Within PBEsol, AuC2GeMo4 (P-6m2, No. 187) (remark: without LO-TO splitting) is found to have a highest Γ-point phonon frequency of 633 cm⁻¹. AsHf6MnP (P-6, No. 174) (spins alternating (10-10) planes) was studied in PBEsol, where its density of states N(E) averaged over approximately EF ± 0.4 eV equals 0.806 states/eV per atom. intermetallic MgTi3Ru4 (R-3m, No. 166) (-1% biaxial strain in the (0001) plane) was studied in SCAN+rVV10, where its density of states N(E) averaged over approximately EF ± 0.2 eV equals 0.681 states/eV per atom. Within WC, yttrium silver oxide (Y3AgO) (P4/mbm, No. 127) is found to have a calculated electronic band gap of 0.00 eV. Within HSE06, Cd4SSe3TeZn (C2, No. 5) (+1.6% uniaxial strain along [010]) is found to have a calculated lowest direct bandgap of 1.468 eV. lanthanum iridium germanide (LaIrGe3) (I4mm, No. 107) was studied in r²SCAN, where its density of states N(E) averaged over approximately EF ± 0.2 eV equals 0.287 states/eV per atom. Within PET-OMAD-S (machine-learned potential), Ca4ClS2Sb (I4/mmm, No. 139) is found to have a lowest optical phonon frequency at Γ (imaginary shown as negative) of 65.64 cm⁻¹. thallium potassium indium oxide (TlKIn2O2) (Cm, No. 8) (on the lattice of CsKIn2O2) was studied in HSE06, where its calculated lowest direct bandgap equals 1.446 eV. AgAu2CuIn4Te8 (Amm2, No. 38) was studied in N12, where its cell volume per atom equals 32.3 Å³ per atom. Within r²SCAN, Al3SbAs2 (P-3m1) (P3m1 order with 17% unlike pairs) is found to have a cell volume per atom of 20.0 Å³ per atom. intermetallic ScAu6Zn (C2/m, No. 12) (C2/m order) was studied in HSE06 (remark: doubtful: it includes the strain energy of another functional's geometry), where its configurational energy (P4/mmm ordering taken as zero) equals 2.354 meV atom⁻¹. Within PBEsol, iron thallium germanide (Fe6TlGe) (P4/mmm, No. 123) is found to have a net magnetic moment μ of 1.69 μ_B/atom. lanthanum ruthenium gallium silicide (La2Ru2GaSi) (P4mm, No. 99) (on the lattice of La2Ru2SnSi) was studied in HSE06, where its density of states N(E) averaged over approximately EF ± 0.2 eV equals 0.726 states/eV per atom. Br2HfS2 (C2/m, No. 12) was studied in HSE06+D3, where its calculated lowest direct bandgap equals 2.633 eV. Within vdW-DF2, S6SeSn4Te (Pm, No. 6) (on the lattice of W4S6TeSe) is found to have a density of states N(E) averaged over approximately EF ± 0.4 eV of 0.358 states/eV per atom. Within LDA, CdK2SiTe4 (I-42m, No. 121) (+3% biaxial strain in the (110) plane) is found to have a calculated electronic band gap of 1.10 eV.